Simulation summary

Formula & Space group & Theory & ΔH_f [eV/atom] \\
\hline
tetragonal Ca4BiS2Br & I4/mmm & rVV10 & -1.78 \\
monoclinic K2Pb2Se3 & C2/m & GGA-PBEsol & -0.74 \\